Simulation summary

Compound, Case, Functional, Remark, Isotropic ²⁷Al hyperfine coupling a [MHz], Axial ²⁷Al hyperfine coupling b (A∥ = a + 2b) [MHz]
α-Al2O3, "Al-site vacancy adjacent to a Cl dopant on an O site, charge -1, spin 1/2, about C1 symmetry, nucleus: Al with 6 O at 1.85 to 1.97 Å, 4.0 Å from the atom with the most spin", r²SCAN on HSE06 geometries, the isotropic part lacks core polarization, 4.15, 1.66